compound & method & change in enthalpy on reaction, ΔH, at 298 K [eV] \\
\hline
overall ALD reaction RuO$_4$(g) + 4 HCOOH(g) → Ru(s) + 4 CO$_2$(g) + 4 H$_2$O(g) & CCSD(T) with measured sublimation enthalpies & -8.52 \\
overall ALD reaction MoCl$_4$(g) + 4 Al(CH$_3$)$_3$(g) → Mo(s) + 4 Al(CH$_3$)$_2$Cl(g) + 2 C$_2$H$_6$(g) & CCSD(T) with measured sublimation enthalpies & -6.50 \\